Task: estimate the r2SCAN meta-GGA result for V3B4 (Immm).
Answer: theoretical energy gap 0.00 eV